{"formula": "zinc-blende GaP", "sg": "#216", "case": "W-for-Ga substitution (W_Ga), charge +1, spin 1, about Td symmetry, nucleus: Ga with 4 P at 2.36 to 2.37 Å, 7.71 Å from the atom with the most spin, mean of 12 alike", "xc": "HSE06", "net spin on the atom (in its Voronoi cell) [electrons]": 0.001, "net p spin on the atom (in its PAW sphere) [electrons]": 0.001}
{"formula": "AbA BcB-stacked Janus bilayer WSSe (Se-W-S/S-W-Se)", "case": "biaxially strained by -2%, stacking written from the bottom layer up, anion sites capitalized", "xc": "LDA", "remark": "not checked against measurements", "valence band maximum relative to the vacuum above [eV]": -4.852, "conduction band minimum relative to the vacuum above [eV]": -3.789}
{"formula": "intermediate complex in the ligand exchange Rh(CH2CHCH2)3 + Zn(C2H5)2 → Rh(CH2CHCH2)2(C2H5) + Zn(CH2CHCH2)(C2H5) in the gas phase", "case": "spin singlet, new bonds made and old ones not yet broken, off-path", "xc": "ωB97X-D3(BJ)", "Zn-C distance (bond that the reaction forms) [Å]": 2.25, "Zn-C Mayer bond order (bond that the reaction forms)": 0.46}
{"formula": "Ru", "sg": "#225", "case": "[110] compression with full transverse and shear relaxation", "xc": "r2SCAN", "remark": "not checked against measurements; approximate; only a few wavevectors were tested", "true stress at the first instability (by a soft phonon) [GPa]": 52.5, "engineering compressive strain at the first instability [%]": 7.5}
{"formula": "AlEt3 adsorbed on W(110), with half a layer of O in threefold hollows (2×1)", "case": "0.88 intact molecules per nm²", "xc": "rev-vdW-DF2", "remark": "at best metastable, as a reacted form is lower in r2SCAN+rVV10", "shortest bond from adsorbate H to surface W [Å]": 1.97}
{"formula": "hydroxylated α-cristobalite SiO2(101) (single silanols, 4.9 OH/nm²)", "case": "surface O atom (bonded to Si, and to Zr of the adsorbate; 0.4 Å below the adsorbate-free surface's top heavy atom) beside reacted Zr(OiPr)4 (turned into C12H29O4Zr (with H from the slab, on O)), adsorbate coverage of 0.61 per nm²", "xc": "HSE06 ΔSCF on r2SCAN+rVV10 geometries", "remark": "its lab check passed, but had no case like this; other products may be lower", "core-level O 1s binding energy (from the vacuum level of the adsorbate-free surface, calibrated to one measured line) [eV]": 535.68, "core-level O 1s binding-energy shift (relative to the substrate's own line) [eV]": -2.28}
{"formula": "wurtzite Al0.75Sc0.25N with oxygen substituted on 6.25% of anion sites and a compensating cation-vacancy concentration of 2.08% of cation sites", "case": "(0001) film, -1% biaxial strain, Al35Sc12N45O3 SQS cell, homogeneous polarization switching via the h-BN-like structure", "xc": "r2SCAN+rVV10", "remark": "this method missed its lab check; real films switch at far lower fields", "intrinsic coercive field from the path's steepest slope (forward) [MV/cm]": 32.1, "intrinsic coercive field from the path's steepest slope (backward) [MV/cm]": 30.8}
{"formula": "bilayer of WSiGeN4 (N-Ge-N-W-N-Si-N from the bottom) on MoSi2N4 sliding from AbBcBbA BaAcAaB to AbBcBbA CbBaBbC stacking", "case": "anion positions in capital letters, lowest plane first, strained to remove the lattice mismatch", "xc": "HSE06-D3(BJ) on r2SCAN+rVV10 geometries", "remark": "not checked against measurements", "change in the electrostatic potential step (vacuum above minus below) [mV]": -81.7, "switchable 2D polarization (half the magnitude of the change in the vertical dipole per area) [pC/m]": 0.362}
{"formula": "a-InGaZnO (In:Ga:Zn = 10:1:1)", "case": "In atom (bonded to 5 O at 2.09 to 2.20 Å), non-defective cell, melt-quench realization 6", "xc": "HSE06 on r2SCAN geometries", "remark": "such values missed their lab check, which had only other elements; a learned potential made the glass", "quadrupole coupling C_Q of ¹¹⁵In [MHz]": 281}
{"formula": "palladium cluster containing 6 atoms, supported on rhodium(111)", "case": "most stable configuration found, no reaction with the surface", "xc": "r2SCAN+rVV10", "remark": "this method missed its lab check; a larger cell may hold a lower, longer shape; the program warned about an electronic state; the slab's magnetism may be an artefact; this method wrongly makes the bulk metal magnetic", "energy per atom relative to the bulk metal [eV]": 0.28}
{"formula": "wurtzite GaN", "case": "Fe–Mg defect pair (Fe_Ga–Mg_Ga), charge state -1, Cs symmetry", "xc": "HSE06 at r2SCAN's lattice", "mean distance from Mg to 4 N neighbours (for the defect's Mg) [Å]": 2.040}
{"formula": "gaseous AsI2", "case": "name: arsenic diiodide", "xc": "binary-encounter-Bethe (BEB) theory on G0W0 levels//ωB97X-D3(BJ)", "remark": "not checked against measurements", "electron energy at the peak of the ionization cross section [eV]": 52}
{"formula": "hydroxylated α-Al2O3(0001), with 15.3 bridging OH per nm²", "case": "reaction O-H* + SiHMe3 → O-SiMe3* + H2 (first ligand exchange), 1.37 nm² cell", "xc": "r2SCAN+rVV10", "remark": "this method missed its lab check on barriers", "activation barrier (from the adsorbed state) [eV]": 1.73, "transition-state energy (relative to the separated reactants) [eV]": 1.25, "reverse barrier (from the adsorbed products) [eV]": 0.87, "overall barrier (largest rise from any state to a later one, desorption included) [eV]": 1.73}
{"formula": "one F atom replacing one O atom in a-InGaZnO4 at a reduced density of 5.24 g/cm³", "case": "oxygen site, original nearest neighbors: Ga 1.83 Å, Zn 1.98 Å, In 2.05 Å", "xc": "HSE06 (relaxed in HSE06)", "remark": "a learned potential made the glass; not checked against measurements; one site in one model", "Fermi level, counted upwards from the conduction band minimum, at which the ion takes two electrons and parts into a neutral O vacancy and a distant ion (charge +1) [eV]": 0.16}
{"formula": "N diffusion along the coincidence interface of Mo(110) with bcc Ta(110)", "case": "CSL-type match of 9:8 surface cells, in-plane rotation 19.5°, Ta strain 1.1% and 1.1%", "xc": "RPBE", "remark": "the same calculation in r2SCAN missed its lab check; an idealized interface; metastable, as the host can rebuild around the defect; the defect probably lies lower away from the interface; an atom of the conductor has entered the other material", "energy of the interstitial N above the most stable state of N there [eV]": 0.00}
{"formula": "bixbyite Y2O3", "case": "Al–Al defect pair (Al_Y–Al_Y), charge 0, on the Y site with 6 O at 2.25 to 2.33 Å and the Y site with 6 O at 2.28 Å, atom: Al with 5 O at 1.85 to 2.05 Å, part of the defect", "xc": "PBEsol ΔSCF on r2SCAN geometries", "remark": "such values missed their lab check, which had only other elements", "core-level Al 2p binding-energy shift (relative to Al on Y's site at charge 0) [eV]": -0.02}